First-principles data

We ran r2SCAN-L on tetragonal MnFeAl2 (space group No. 123) and found that its DOS near E_F (about ±0.2 eV) is 0.655 states/eV per atom, its average Fermi velocity is 2.860 10⁵ m/s, its degree of spin polarisation around E_F is -58.94 % and its largest atomic spin magnetic moment is 2.344 Bohr magnetons.

When tetragonal BaZn4Si3 (space group No. 123) is calculated with r²SCAN, the DOS near E_F (about ±0.2 eV) is 0.209 states/eV per atom.

We ran HSE on tetragonal V2Sn (space group No. 139) and found that its DOS near E_F (about ±0.2 eV) is 0.440 states/eV per atom and its average Fermi velocity is 4.815 10⁵ m/s.

We ran SOGGA on Ba2CuAgN (space group P4/mmm) and found that its DOS near E_F (about ±0.2 eV) is 0.560 states/eV per atom.

When W2Al (space group I4/mmm) (on the lattice of V2Al) is calculated with HSE, the DOS near E_F (about ±0.2 eV) is 0.637 states/eV per atom and the average Fermi velocity is 4.367 10⁵ m/s.

We ran WC on trigonal PbSi2CGe2 (space group No. 156) (+3% biaxial strain in the (11-20) plane, other dimensions held) and found that its DOS near E_F (about ±0.2 eV) is 0.089 states/eV per atom, its total energy per atom referenced to zero strain is 20.51 meV atom⁻¹ and its average in-plane stress (tensile positive) is 4.850 GPa.

We ran HSE on cubic CoSn2 (cobalt distannide) (space group No. 225) (+1% biaxial strain in the (001) plane, other dimensions held) and found that its DOS near E_F (about ±0.2 eV) is 0.426 states/eV per atom, its average Fermi velocity is 7.764 10⁵ m/s, its total energy per atom referenced to zero strain is 2.767 meV atom⁻¹ and its average in-plane stress (tensile positive) is 2.296 GPa.

When Ge2Sn (space group P4/nmm) is calculated with HSE, the DOS near E_F (about ±0.2 eV) is 0.406 states/eV per atom.

We ran GGA-PBEsol on tetragonal Mg2Y2CuAu3 (space group No. 107) and found that its DOS near E_F (about ±0.2 eV) is 0.521 states/eV per atom, its G_Hill is 32.29 GPa, its modulus of elasticity (Hill average) is 85.97 GPa, its elastic constant C11 is 138.0 GPa, its elastic constant C12 is 36.97 GPa and its elastic constant C13 is 73.35 GPa.

As measured, FePd3 (Pm-3m) has an ordered moment of 2.72 μB (Cu3Au type, for Fe, ordered state). When L12 FePd3 (space group Pm-3m) is calculated with vdW-DF-cx, the DOS near E_F (about ±0.2 eV) is 0.859 states/eV per atom, the degree of spin polarisation around E_F is -51.22 % and the largest atomic spin magnetic moment is 3.335 Bohr magnetons.

When tetragonal Ge2W (space group No. 139) is calculated with HSE, the DOS near E_F (about ±0.2 eV) is 0.108 states/eV per atom.

When cubic Ti3Te (space group No. 221) is calculated with DFT-LDA, the DOS near E_F (about ±0.2 eV) is 1.337 states/eV per atom, the average Fermi velocity is 2.670 10⁵ m/s and the total-energy difference E − E_Pm-3n is 75.45 meV atom⁻¹.

We ran r²SCAN on trigonal AgNi2InSb (space group No. 156) (on the lattice of CoNi2InSb) and found that its DOS near E_F (about ±0.2 eV) is 0.314 states/eV per atom, its intraband plasma frequency ω_p (isotropic average) is 5.403 eV, its unscreened plasma energy in the basal plane is 6.079 eV, its free-carrier plasma energy in the c direction is 3.697 eV, its direction-averaged resistivity scaling figure of merit (ρ_0λ) is 12.92 10⁻¹⁶ Ω m² and its ρλ figure of merit for basal-plane transport is 10.64 10⁻¹⁶ Ω m².

We ran DFT-LDA on tetragonal ZrIr2Ga (space group No. 139) and found that its DOS near E_F (about ±0.2 eV) is 0.257 states/eV per atom and its average Fermi velocity is 8.132 10⁵ m/s.

When Zr2Ag3Ge (space group Pmm2) (on the lattice of Zr2Zn3Ge) is calculated with r²SCAN, the DOS near E_F (about ±0.2 eV) is 0.604 states/eV per atom.

When hexagonal TaNb2C (space group No. 194) is calculated with optB88-vdW, the DOS near E_F (about ±0.2 eV) is 0.952 states/eV per atom.

We ran DFT-LDA on tetragonal MgHfGa2 (space group No. 123) and found that its DOS near E_F (about ±0.2 eV) is 0.319 states/eV per atom, its average Fermi velocity is 7.417 10⁵ m/s, its G_Hill is 65.33 GPa, its modulus of elasticity (Hill average) is 161.9 GPa, its elastic constant C11 is 175.5 GPa and its elastic constant C12 is 52.55 GPa.

We ran rev-vdW-DF2 on tetragonal WMoSn (space group No. 139) (-0.5% biaxial strain in the (001) plane) and found that its DOS near E_F (about ±0.2 eV) is 0.339 states/eV per atom.

When Ta4W5 (space group P-3m1) is calculated with optB88-vdW, the DOS near E_F (about ±0.2 eV) is 0.634 states/eV per atom.

We ran DFT-LDA on cubic Ta2MoPd (space group No. 225) (on the lattice of Hf2MoPd) and found that its DOS near E_F (about ±0.2 eV) is 1.058 states/eV per atom and its average Fermi velocity is 3.551 10⁵ m/s.

We ran AM05 on monoclinic MoP2 (molybdenum diphosphide) (space group No. 12) (+3% biaxial strain in the (001) plane, other dimensions held) and found that its DOS near E_F (about ±0.2 eV) is 0.317 states/eV per atom.

When orthorhombic Ta7Mo (space group No. 65) (-2.4% biaxial strain in the (010) plane, other dimensions held) is calculated with optPBE-vdW, the DOS near E_F (about ±0.2 eV) is 1.150 states/eV per atom, the total energy per atom referenced to zero strain is 30.38 meV atom⁻¹ and the average in-plane stress (tensile positive) is -11.88 GPa.

When orthorhombic BaCu4P2 (space group No. 65) is calculated with DFT-LDA, the DOS near E_F (about ±0.2 eV) is 0.368 states/eV per atom.

When hexagonal Sc3Pt2Sn3 (space group No. 189) is calculated with r²SCAN, the DOS near E_F (about ±0.2 eV) is 0.441 states/eV per atom.